Simulation summary

crystal  space group  system  method  remark  conduction-band effective mass [m₀]  experiment
Sr₂HfPbO₆  #83  -  LAK  -  0.35  -
LiAsWO6  Imma  -  r2SCAN  -  1.19  -
InGaZnO₄  #160  -1% uniaxial deformation along [0001]  PBEsol  -  0.19  unstrained InGaZnO4 (amorphous): electron mass 0.34 m_e
ordered In₀.₅Ga₀.₅AlO₃  #146  -3% uniaxial deformation along [11-20]  PBE  -  0.30  -
PbSnSSe  Pm  -2% biaxial strain in the (001) plane  LDA  doubtful  0.23  -
ordered Mg₀.₅Zn₀.₅ZrO₃  #8  -  PBEsol  doubtful  0.86  -
Ba4Y2ScGaSe10  Cm  -  r2SCAN  doubtful  0.50  -
Li₆F₅Br  #10  at 6 gigapascals  LDA  -  0.80  -
ordered Sc₀.₆In₀.₂Al₀.₂N  #160  -  PBE  -  0.48  -
cubic BaTiO₃  #221  +1% uniaxial deformation along [110], cell otherwise fixed  PW91+U  -  0.67  unstrained BaTiO3 (phase not stated): electron mass 10 m_e (smallest effective mass, slightly oxygen-deficient)
Al₂O₃  #148  under biaxial strain of -1.5% in the (0001) plane  PBE  -  0.39  -
Li₂SbPO₆  #148  -  vdW-DF-C09  -  0.65  -